Simulation summary

| compound | system | functional | remark | ¹⁷O QCC (C_Q) [MHz] |
|---|---|---|---|---|
| amorphous InGaZnO4 (cooled at 3 K/ps) | O atom (bonded to 1 In and 2 Ga; 3.35 Å from the defect) at an O vacancy (charge 0; the missing O was bonded to 3 In and 1 Zn; nearest metals Zn at 1.7 Å, In at 1.8 Å, In at 2.6 Å, In at 3.1 Å and In at 3.3 Å) | LAK on r2SCAN geometries | such values missed their lab check; a learned potential made the glass | 3.78 |